Q: What does harmonic transition-state theory on rev-vdW-DF2 give for the surface reaction MoO₂Cl₂(ad) → MoO₂Cl(ad) + Cl(ad) on the Si termination of tetragonal MoSi₂(112) in the presence of preadsorbed Si (16.9 atoms per nm²) (1.24 nm² cell) (remark: this method missed its lab check on clean surfaces' barriers; the layer has a lower arrangement that the search missed; the surface itself rearranges; counts from the reactant's rearranged layer; may be too fast, as any rise to the separated fragments isn't counted)?
A: The log10 of the reaction probability per gas-surface collision at 300 °C is 0.0.

Task: estimate the harmonic transition-state theory on r2SCAN+rVV10//rev-vdW-DF2 result for the reaction MoOCl4* → MoOCl3* + Cl* on Mo(110) precovered with 5.3 NH per nm² (1.12 nm² cell) (remark: the same calculation in rev-vdW-DF2 missed its lab check on clean surfaces' barriers; the layer rearranges into a higher form than its reference, and a lower one may exist; no saddle, as the path falls straight to the products; may be too fast, as any rise to the separated fragments isn't counted).
Answer: common logarithm of the reaction probability per surface collision from the gas phase at 300 °C, layer blocking not included 0.0

Task: estimate the harmonic transition-state theory on optB88-vdW//rev-vdW-DF2 result for the reaction HCl* → Cl* + H* on Ir(111) precovered with 5.8 O per nm² (1.03 nm² cell) (remark: the same calculation in rev-vdW-DF2 missed its lab check on clean surfaces' barriers; any barrier to entering the layer is left out).
Answer: common logarithm of the reaction probability per surface collision from the gas phase at 300 °C, layer blocking not included -0.1

Task: estimate the harmonic transition-state theory on RPBE//rev-vdW-DF2 result for the reaction Ru(dmbd)(CO)3* → Ru(dmbd)(CO)2* + CO* on Ru(0001) precovered with 1.3 dmbd per nm² (1.59 nm² cell, dmbd: 2,3-dimethylbutadiene) (remark: may be too fast, as any rise to the separated fragments isn't counted).
Answer: common logarithm of the reaction probability per surface collision from the gas phase at 300 °C, layer blocking not included -2.6

Task: estimate the harmonic transition-state theory on RPBE//rev-vdW-DF2 result for the reaction Rh(acac)3* → Rh(CH3C(O)CHC(CH2)O)(acac)2* + H* on Rh(111) precovered with 3.8 CO per nm² (1.57 nm² cell, acac: acetylacetonate) (remark: the barrier may be too high, as the path starts above the reactants' lowest state; any barrier to entering the layer is left out; may be too fast, as any rise to the separated fragments isn't counted).
Answer: common logarithm of the reaction probability per surface collision from the gas phase at 300 °C, layer blocking not included -24.2

Q: What does harmonic transition-state theory on optB88-vdW//rev-vdW-DF2 give for the reaction Cu(iPr-amd)* → Cu(CH3CH(CH2)NC(CH3)NCH(CH3)CH3)* + H* on Al-terminated θ-CuAl2(001) precovered with 21.9 Cu per nm² (1.83 nm² cell, iPr-amd: N,N'-diisopropylacetamidinate) (remark: the same calculation in rev-vdW-DF2 missed its lab check on clean surfaces' barriers; the surface itself rearranges; counts from the reactant's rearranged layer; the top may be too high, as its layer is in a higher form than the reactant's; the layer is metastable; may be too fast, as any rise to the separated fragments isn't counted)?
A: The log10 of the reaction probability per gas-surface collision at 300 °C is 0.0.

Task: estimate the harmonic transition-state theory on optB88-vdW//rev-vdW-DF2 result for Br loss from SiBr₂* to give SiBr* and Br* on the Si-terminated (111) facet of C54-type TiSi₂ already carrying 17.6 Si adatoms per nm² (1.36 nm² cell) (remark: the same calculation in rev-vdW-DF2 missed its lab check on clean surfaces' barriers; the layer has a lower arrangement that the search missed; the barrier may be far too high, as the path may not begin at the reactant's lowest pose; the surface itself rearranges; the layer rearranges into a lower form than its reference; the search may have missed a lower arrangement of the layer).
Answer: log10 of the reaction probability per gas-surface collision at 300 °C 0.0

Q: What does harmonic transition-state theory on r2SCAN+rVV10//rev-vdW-DF2 give for the reaction Ru(acac)3* → Ru(acac)2* + acac* on Al-terminated RuAl(100) precovered with 1.2 acac per nm² (1.61 nm² cell, acac: acetylacetonate) (remark: the same calculation in rev-vdW-DF2 missed its lab check on clean surfaces' barriers; the path may rise further; any barrier to entering the layer is left out; only an estimate, as no saddle converged; may be too fast, as any rise to the separated fragments isn't counted)?
A: The common logarithm of the reaction probability per surface collision from the gas phase at 300 °C, layer blocking not included is 0.0.

Q: What does harmonic transition-state theory on r2SCAN+rVV10//rev-vdW-DF2 give for the reaction AlH2F* → AlH2* + F* on Al/Ir-terminated IrAl(110) (remark: the same calculation in rev-vdW-DF2 missed its lab check on barriers; the saddle has no imaginary mode on a rigid slab)?
A: The log10 of the reaction probability per gas-surface collision at 300 °C is 0.0.